Calculated properties

MgScZn3 (P21/m), neutral Zn vacancy (9-fold site), 40-atom cell, from the pure elements by PBEsol => defect formation enthalpy ΔHf 1.11 eV
gallium aluminum phosphide (Ga2AlP3) (Cc, monoclinic), neutral Al(Ga) (site 1 of 2), 48-atom simulation cell, with respect to the elemental phases by PBEsol => defect formation enthalpy ΔHf -0.34 eV
titanium niobium silicide (Ti3Nb3Si4) (Amm2, orthorhombic), neutral V(Si) (site 3 of 3), 30-atom simulation cell, with respect to the elemental phases by HSE06 (remark: doubtful: it includes the strain energy of another functional's geometry) => defect formation enthalpy ΔHf 3.79 eV
Ca-Zn-Al compound Ca6ZnAl (C2/m, monoclinic), neutral Zn(i), 32-atom simulation cell, with respect to the elemental phases by HSE06 (remark: doubtful: it includes the strain energy of another functional's geometry) => defect formation enthalpy ΔHf 0.33 eV
Y-V-Pd compound Y3VPd12 (P4/mmm, tetragonal), neutral v(Pd) (site 1 of 5), 32-atom simulation cell, with respect to the elemental phases by PET-OMat-S (machine-learned potential) => defect formation enthalpy ΔHf 1.57 eV
Pb5Sn2Se6Te (P1, triclinic), neutral V(Pb) (site 1 of 5), 28-atom simulation cell, with respect to the elemental phases by LDA (remark: doubtful: it includes the strain energy of another functional's geometry) => defect formation enthalpy ΔHf 1.69 eV
Sc4GeSe3 (I4/mmm, tetragonal), neutral V(Se) (site 1 of 2), 32-atom simulation cell, with respect to the elemental phases by PBEsol => defect formation enthalpy ΔHf 3.86 eV
Sc-Ru-Co compound Sc2Ru3Co (R-3m, rhombohedral), neutral Sc(Ru), 24-atom simulation cell, with respect to the elemental phases by PBEsol => defect formation enthalpy ΔHf 0.24 eV
lead cadmium tin selenide (Pb2CdSnSe4) (R-3m, rhombohedral), neutral V(Se) (next to 3 Cd and 3 Pb), 32-atom simulation cell, with respect to the elemental phases by r2SCAN+SOC (remark: doubtful: it includes the strain energy of another functional's geometry) => defect formation enthalpy ΔHf 2.32 eV
tungsten molybdenum vanadium selenide (WMo2VSe8) (Pmm2, orthorhombic), neutral W(Se) (next to 2 Mo and 1 V), 24-atom simulation cell, with respect to the elemental phases by LDA (remark: doubtful: it includes the strain energy of another functional's geometry) => defect formation enthalpy ΔHf 4.25 eV
magnesium tin mercury telluride (MgSn2HgTe4) (P2/m, monoclinic), neutral Li(i), 32-atom simulation cell, with respect to the elemental phases by r2SCAN => defect formation enthalpy ΔHf -0.89 eV
Si2GeSn (P-3m1, trigonal), neutral Si(Sn), 32-atom simulation cell, with respect to the elemental phases by HSE06 (remark: doubtful: it includes the strain energy of another functional's geometry) => defect formation enthalpy ΔHf -0.15 eV